Within DFT-r2SCAN, rhombohedral MgMnSc4S8 (R3m, rhombohedral) (at T = 600 K) is found to have a frequency below which heat is carried in 100 nm grains (50%) of 53 cm-1 and a frequency below which heat is carried in 100 nm grains (90%) of 155 cm-1.
Within DFT-r2SCAN, tetragonal Ba5B4TeO14 (P4/mnc, tetragonal) (at T = 300 K) is found to have a frequency below which heat is carried in 100 nm grains (50%) of 52 cm-1 and a frequency below which heat is carried in 100 nm grains (90%) of 304 cm-1.
ZnBeTe2 (Cm) (at 300 K) was studied in r²SCAN+rVV10, where its frequency below which heat is carried in 100 nm grains (50%) equals 65 cm-1 and its frequency below which heat is carried in 100 nm grains (90%) equals 112 cm-1.
CoSiF6 (R-3) (at 600 K) was studied in r²SCAN+U, where its frequency below which heat is carried in 100 nm grains (50%) equals 72 cm-1 and its frequency below which heat is carried in 100 nm grains (90%) equals 401 cm-1.